Simulation summary

Task: estimate the DFT-r2SCAN result for a Ga atom (bonded to 4 O at 1.82 to 1.86 Å) in non-crystalline In-Ga oxide of metal composition In:Ga = 1:5 (sample 3, generated by quenching, no defect introduced) (remark: such values missed their lab check; a learned potential made the glass).
Answer: nuclear quadrupole coupling constant C_Q of ⁷¹Ga -14.8 MHz and EFG tensor asymmetry 0.64

Q: What does LAK on r2SCAN geometries give for a Ga atom (bonded to 4 O; 3.34 Å from the defect) at an O vacancy holding one H (charge -1; as H on metal; the missing O was bonded to 1 In, 1 Ga and 1 Zn; nearest metals Zn at 1.7 Å, Ga at 1.7 Å, In at 2.3 Å, In at 2.8 Å and Zn at 3.2 Å) in amorphous mixed oxide of indium, gallium and zinc in the atomic proportions 2:1:3 (remark: such values missed their lab check; a learned potential made the glass; it may ionize in a larger cell; metals trap two of the electrons, and in HSE06 such forms are almost never as stable as charge +1)?
A: The nuclear quadrupole coupling constant C_Q of ⁷¹Ga is 18.3 MHz.

Q: What does HSE06 on r2SCAN geometries give for a Ga atom (neighbours O at 1.82, 1.84, 1.90 and 1.95 Å; nearest metal Ga at 3.06 Å; 2.1 Å from the defect) at an O vacancy (charge +2; the missing O was bonded to 2 Ga and 1 Zn; nearest metals Zn at 2.1 Å, Ga at 2.1 Å, Ga at 2.5 Å, Ga at 3.1 Å and Ga at 3.7 Å) in non-crystalline Ga-Zn oxide of metal composition Ga:Zn = 1:1 (remark: such values missed their lab check; a learned potential made the glass; includes a lasting rearrangement of the glass)?
A: The nuclear quadrupole coupling constant C_Q of ⁷¹Ga is 26.2 MHz and the EFG tensor asymmetry is 0.60.

Q: What does HSE06 on r2SCAN geometries give for a Ga atom (bonded to 5 O; to 4 O without the defect; 3.73 Å from the defect) at an O vacancy (charge +2; the missing O was bonded to 3 Ga; nearest metals Ga at 2.0 Å, Ga at 2.1 Å, Ga at 2.2 Å, In at 3.2 Å and Ga at 3.7 Å) in non-crystalline In-Ga oxide of metal composition In:Ga = 1:2 (remark: such values missed their lab check; a learned potential made the glass; includes a lasting rearrangement of the glass)?
A: The nuclear quadrupole coupling constant C_Q of ⁷¹Ga is 23.9 MHz.

Task: estimate the DFT-r2SCAN result for a Ga atom (bonded to 4 O at 1.81 to 1.85 Å) in amorphous mixed oxide of indium, gallium and zinc in the atomic proportions 2:3:1 (sample 7, generated by quenching, no defect introduced) (remark: such values missed their lab check; a learned potential made the glass).
Answer: nuclear quadrupole coupling constant C_Q of ⁷¹Ga 17.1 MHz and EFG tensor asymmetry 0.33

Task: estimate the HSE06 on r2SCAN geometries result for a Ga atom (bonded to 4 O; 2.99 Å from the defect) at an O vacancy holding one H (charge +1; as H on metal; the missing O was bonded to 1 Ga and 2 Zn; nearest metals Ga at 1.7 Å, Zn at 2.0 Å, Zn at 2.1 Å, Ga at 3.0 Å and Zn at 3.4 Å) in amorphous Ga-Zn oxide (Ga:Zn = 1:2) (remark: such values missed their lab check; a learned potential made the glass).
Answer: nuclear quadrupole coupling constant C_Q of ⁷¹Ga 8.3 MHz

Task: estimate the HSE06 on r2SCAN geometries result for a Ga atom (bonded to 4 O at 1.82 to 1.86 Å) (the 2nd highest in coupling of 3 such) in amorphous mixed oxide of indium, gallium and zinc in the atomic proportions 1:4:1 (sample 3, generated by quenching, no defect introduced) (remark: such values missed their lab check; a learned potential made the glass).
Answer: nuclear quadrupole coupling constant C_Q of ⁷¹Ga 16.7 MHz

Q: What does HSE06 on r2SCAN geometries give for a Ga atom (neighbours O at 1.85, 1.90 and 1.92 Å; H at 1.53 Å; nearest metal Zn at 2.90 Å; 1.53 Å from the defect) at an O vacancy holding two H (charge +2; as one H on metal and a hydroxyl; the missing O was bonded to 3 Ga; nearest metals Ga at 1.6 Å, Ga at 2.6 Å, Ga at 3.0 Å, Ga at 3.3 Å and Ga at 3.3 Å) in amorphous Ga-Zn oxide (Ga:Zn = 5:1) (remark: such values missed their lab check; a learned potential made the glass)?
A: The nuclear quadrupole coupling constant C_Q of ⁷¹Ga is -34.5 MHz and the EFG tensor asymmetry is 0.54.

Q: What does HSE06 on r2SCAN geometries give for a Ga atom (bonded to 4 O at 1.80 to 1.89 Å) (the higher in coupling of 2 such) in non-crystalline Ga-Zn oxide of metal composition Ga:Zn = 2:1 (sample 3, generated by quenching, no defect introduced) (remark: such values missed their lab check; a learned potential made the glass)?
A: The nuclear quadrupole coupling constant C_Q of ⁷¹Ga is -16.5 MHz.

Q: What does LAK on r2SCAN geometries give for a Ga atom (bonded to 4 O; 1.97 Å from the defect) at an O vacancy (charge +2; the missing O was bonded to 3 In and 1 Ga; nearest metals Ga at 2.0 Å, In at 2.3 Å, In at 2.4 Å, In at 2.9 Å and In at 3.5 Å) in amorphous mixed oxide of indium, gallium and zinc in the atomic proportions 10:1:1 (remark: such values missed their lab check; a learned potential made the glass; includes a lasting rearrangement of the glass; the sign means little, as η is near 1)?
A: The nuclear quadrupole coupling constant C_Q of ⁷¹Ga is -14.6 MHz.

Task: estimate the DFT-r2SCAN result for a Ga atom (bonded to 5 O at 1.89 to 2.11 Å) in non-crystalline Ga-Zn oxide of metal composition Ga:Zn = 1:5 (sample 6, generated by quenching, no defect introduced) (remark: such values missed their lab check; a learned potential made the glass; the sign means little, as η is near 1).
Answer: nuclear quadrupole coupling constant C_Q of ⁷¹Ga -23.3 MHz and EFG tensor asymmetry 0.90

Q: What does HSE06 on r2SCAN geometries give for a Ga atom (bonded to 4 O; to 5 O without the defect; 2.07 Å from the defect) at an O vacancy with one H 4.3 Å away (charge +1; as H on metal; the missing O was bonded to 3 Ga and 1 Zn; the metals nearest to the vacant site are Ga at 2.1 Å, Zn at 2.2 Å, Ga at 2.4 Å, Ga at 2.5 Å and Ga at 3.1 Å) in a-InGaZnO$_{4}$ (low density, 5.53 g/cc) (remark: such values missed their lab check; a learned potential made the glass; the structure isn't a minimum in HSE06)?
A: The nuclear quadrupole coupling constant C_Q of ⁷¹Ga is -11.8 MHz.

Q: What does HSE06 on r2SCAN geometries give for a Ga atom (bonded to 5 O; 4.00 Å from the defect) at interstitial H (charge -1; as a hydroxyl; nearest metals Ga at 2.4 Å, In at 2.5 Å, In at 2.8 Å, In at 3.0 Å and In at 3.6 Å) in amorphous mixed oxide of indium, gallium and zinc in the atomic proportions 3:2:1 (remark: such values missed their lab check; a learned potential made the glass; it may ionize in a larger cell; metals trap two of the electrons, and in HSE06 such forms are almost never as stable as charge +1)?
A: The nuclear quadrupole coupling constant C_Q of ⁷¹Ga is 24.1 MHz.

Task: estimate the LAK on r2SCAN geometries result for a Ga atom (bonded to 4 O; 3.98 Å from the defect) at an O vacancy (charge 0; the missing O was bonded to 2 In, 1 Ga and 1 Zn; nearest metals Zn at 1.7 Å, Ga at 1.7 Å, In at 2.4 Å, In at 2.4 Å and Ga at 3.3 Å) in amorphous mixed oxide of indium, gallium and zinc in the atomic proportions 4:1:1 (remark: such values missed their lab check; a learned potential made the glass).
Answer: nuclear quadrupole coupling constant C_Q of ⁷¹Ga 9.5 MHz

Task: estimate the LAK on r2SCAN geometries result for a Ga atom (bonded to 6 O; 3.48 Å from the defect) at interstitial H (charge -1; as H on metal; nearest metals In at 1.8 Å, In at 2.1 Å, In at 3.1 Å, Ga at 3.3 Å and Ga at 3.3 Å) in non-crystalline In-Ga oxide of metal composition In:Ga = 1:1 (remark: such values missed their lab check; a learned potential made the glass; usually not the lowest form at this charge; includes a lasting rearrangement of the glass).
Answer: nuclear quadrupole coupling constant C_Q of ⁷¹Ga -16.4 MHz

Q: What does HSE06 on r2SCAN geometries give for a Ga atom (bonded to 4 O; to 5 O without the defect; 3.86 Å from the defect) at an O vacancy holding two H (charge +2; as one H on metal and a hydroxyl; the missing O was bonded to 3 Ga; nearest metals Ga at 1.9 Å, Ga at 2.3 Å, Ga at 2.5 Å, Ga at 2.7 Å and Ga at 2.9 Å) in amorphous Ga$_{2}$O$_{3}$ (remark: such values missed their lab check; a learned potential made the glass)?
A: The nuclear quadrupole coupling constant C_Q of ⁷¹Ga is 16.6 MHz.